When the Na_Mg defect (site 2 of 2) in ordered Mg0.75Cd0.25O [Pmn21, orthorhombic] (on 1 of 12 sublattice sites) is calculated with HSE06 hybrid DFT, the calculated widest band gap in the vicinity of the Fermi level is 2.376 eV, the calculated energy separation between the highest filled and lowest empty states is 1.073 eV, the total spin moment ms of the cell is 1 μ_B and the largest atomic spin magnetic moment is 0.750 μ_B.
We ran DFT (PBEsol) on the Se_i^0 defect in CdSeTe7Zn7 [P1, triclinic] (relative to the pure elements, supercell of 32 atoms) and found that its defect formation energy is 1.52 eV.
We ran r²SCAN+D3(BJ)-ATM on a (110)-oriented surface of Se4Sn3 [C2/m, monoclinic] (11.5 Å slab) and found that its valence band maximum below the vacuum level is 4.91 eV.
We ran r2SCAN meta-GGA on FeO6RuSr [P312, trigonal] and found that its largest atomic spin magnetic moment is 2.494 μ_B.
When the C_i^0 defect in Ca2GaIn8 [P4/mmm, tetragonal] (cell size N_atoms = 33) is calculated with r²SCAN+D3(BJ)-ATM, the density of states within about 0.4 eV of the Fermi energy is 0.417 states/eV per atom.
When a sheet of Hf2S4Se2Zr [Cm, monoclinic] (1 monolayer) is calculated with r²SCAN+D3(BJ), the cleavage energy Ecl is 0.33 J m⁻².
We ran PET-MAD-S 1.6 (machine-learned potential) on a sheet of Te6TiZr2 [C2/m, monoclinic] (1 monolayer) (remark: doubtful: it includes the strain energy of another functional's geometry) and found that its E_form is -0.96 eV atom⁻¹.
When a (100)-oriented surface of Co2RuTa [I4/mmm, tetragonal] (7.4 Å slab) is calculated with DFT-LDA, the WF is 4.35 eV.
When Nb3V2C2N3 [P3m1] is calculated with r2SCAN meta-GGA, the unit cell dimension a is 2.918 Å and the cell length c is 13.87 Å.
We ran HSE12 on the (110) surface of IrRh2Al3 [P4/mmm] (8.4 Å film) and found that its calculated bandgap is 0.00 eV.
When La2MgY [P4mm, tetragonal] is calculated with DFT (PBEsol), the Debye temperature from elastic constants is 211.4 K.
When a neutral Ca vacancy in NaCaCrH6 [F-43m] (36-atom cell, from the pure elements) is calculated with r2SCAN meta-GGA, the defect formation energy is 6.70 eV.
We ran r2SCAN meta-GGA on the Cu_Mn^0 defect in CuMnSeTe [Cm, monoclinic] (cell size N_atoms = 32) and found that its density of states within about 0.4 eV of the Fermi energy is 0.516 states/eV per atom, its spin polarization near EF is 6.65 %, its total spin moment ms of the cell is 4.069 μ_B and its largest atomic spin magnetic moment is 4.182 μ_B.
We ran r2SCAN meta-GGA on a (100)-oriented surface of F4Fr5H [I4/m, tetragonal] (9.7 Å slab) and found that its specific surface energy is 0.19 J m⁻².
We ran r2SCAN meta-GGA on CaLiN [P42/mmc, tetragonal] and found that its unit cell dimension a is 3.796 Å and its cell length c is 6.424 Å.
When Pt2AuAg8 [C2/m] is calculated with rMS-RPBEl (remark: doubtful: it includes the strain energy of another functional's geometry), the E_form is 0.01 eV atom⁻¹.
When the v_Ru^0 defect in Ba2H6Ru [Fm-3m, cubic] (cell size N_atoms = 36) is calculated with DFT (PBEsol), the total spin moment ms of the cell is 2 μ_B and the largest atomic spin magnetic moment is 0.495 μ_B.
When the As_S defect (site 2 of 4) in HgS3Zn2 [R3, rhombohedral] (on 1 of 24 sublattice sites) is calculated with r²SCAN+SOC, the energy of substitution is 2.26 eV.
We ran rev-vdW-DF2 on CaPtP [P-6m2] and found that its density of states within about 0.4 eV of the Fermi energy is 0.424 states/eV per atom.
We ran DFT (PBEsol) on a (001)-oriented surface of FeB (iron monoboride) [Pnma, orthorhombic] (5.9 Å slab) and found that its average nearest-neighbor distance is 1.889 Å, its slab thickness between the outermost nuclei is 4.884 Å and its shortest interatomic distance is 1.678 Å.
We ran DFT (PBEsol) on a (001) film of MoNi2 (about 11 Å thick, with Si for the outermost Ni) and found that its density of states within about 0.2 eV of the Fermi energy is 0.677 states/eV per atom.
We ran HISS on the Se_P defect in N2PSbTi4 [P-6m2, hexagonal] (on 1 of 4 sublattice sites) and found that its density of states within about 0.4 eV of the Fermi energy is 0.369 states/eV per atom.
When a sheet of ordered Zr0.75Ti0.25S2 is calculated with rev-vdW-DF2, the valence band maximum below the vacuum level is 6.49 eV.
When IrMgPtTi [I-4m2, tetragonal] is calculated with SevenNet-l3i5 (machine-learned potential), the average volume per atom is 15.3 Å³/atom.
We ran r2SCAN meta-GGA on a neutral vanadium antisite on the titanium site in SnTiV2 [P42/mmc, tetragonal] (cell size N_atoms = 32) and found that its density of states within about 0.4 eV of the Fermi energy is 1.265 states/eV per atom.
When DyCu2Si2 [I4/mmm] is calculated with r2SCAN meta-GGA, the E_form is -0.59 eV atom⁻¹.
When Au2CaIn3Y2Zn [Imm2, orthorhombic] is calculated with r2SCAN meta-GGA, the density of states within about 0.4 eV of the Fermi energy is 0.392 states/eV per atom.
When the (100) surface of TiVN [P4/nmm] (4.5 Å film) is calculated with r2SCAN meta-GGA, the specific surface energy is 2.87 J m⁻².
When the Mo_Al^0 defect (next to 3 Al, 12 Co and 1 Mo) in Al2Co8MoNb [P3m1, trigonal] (relative to the pure elements, supercell of 36 atoms) is calculated with SevenNet-l3i5 (machine-learned potential), the defect formation energy is 0.29 eV.
We ran mTASK on Cl substituting for O (site 6 of 7) in La3TaO7 [P-1] (1 in 28) and found that its total spin moment ms of the cell is 1 μ_B and its largest atomic spin magnetic moment is 0.661 μ_B.
When Co6HfSi6 [P6/mmm, hexagonal] is calculated with DFT-LDA, the density of states within about 0.4 eV of the Fermi energy is 0.622 states/eV per atom.
We ran DFT (PBEsol) on Ag3Zr4 [I4/mmm, tetragonal] and found that its compression modulus is 118 GPa.